1. AlN(0001) slab in which three of every four top aluminum atoms carry NH₂ and the fourth carries NH₃, reaction N-H* + Ru(acac)3 → N-Ru(acac)2* + Hacac (Ru(acac)3 = tris(acetylacetonato)ruthenium), 1.00 nm² of surface per supercell: r2SCAN+rVV10 (remark: crowded by its periodic images; the polar slab has an unscreened field) ΔZPE‡ relative to the separated reactants 0.00 eV
2. CH₄* on Ru(101̄5): rev-vdW-DF2 length of the longest C-H bond within the adsorbed species 1.12 Å
3. reaction Pt(CH3)2(cod)(g) + 1/3 Si3H8(g) → PtSi(s) + 5 C2H2(g) + 16/3 H2(g), cod: 1,5-cyclooctadiene: rev-vdW-DF2 (remark: this method missed its lab check, putting depositions too far uphill) electronic reaction energy ΔE_r 11.04 eV, reaction free energy at 200 °C with each gas at 1 bar 3.53 eV, reaction free energy at 300 °C with each gas at 1 bar 2.24 eV, reaction free energy at 400 °C with each gas at 1 bar 0.93 eV
4. L21 Pd₂ZrAl, at the r2SCAN equilibrium geometry: DFT-PBEsol (remark: the lattice has imaginary phonons at 295 K in one or more functionals) ballistic conductance per unit area across the (001) plane 0.610 ×10¹⁵ S/m², ballistic conductance per unit area across the (110) plane 0.676 ×10¹⁵ S/m², ballistic conductance per unit area across the (111) plane 0.729 ×10¹⁵ S/m²